* (2×1)-reconstructed Ge(100) surface with each dimer atom capped by a single H, etch step (*Ge)2(*GeH)Ge(OH) + H2O(g) → (*Ge)2Ge(OH)2 + *GeH2 (H2O breaking the Ge-Ge dimer bond), 1.28 nm² surface cell: r2SCAN+rVV10 d(Ge–O) of the new bond in the product 1.80 Å, d(Ge–H) of the new bond in the product 1.53 Å